Computed values

Q: What does r2SCAN give for a free-standing 3.06 nm thick (11-20) film of WC in P-6m2, No. 187 (at 300 K, for charge transport in the [1-100] direction in a slab of 21 atomic planes) (remark: not checked against measurements; magnetic here, unlike the bulk, perhaps spuriously; functionals differ widely on its moments)?
A: The Sharvin conductance per width G<sub>Sh</sub>/W at a Fermi-level offset of -0.2 eV is 13.1 G₀/nm, the Sharvin conductance per width G<sub>Sh</sub>/W at a Fermi-level offset of -0.1 eV is 12.1 G₀/nm, the Sharvin conductance per width G<sub>Sh</sub>/W at a Fermi-level offset of +0.1 eV is 9.34 G₀/nm and the Sharvin conductance per width G<sub>Sh</sub>/W at a Fermi-level offset of +0.2 eV is 9.31 G₀/nm.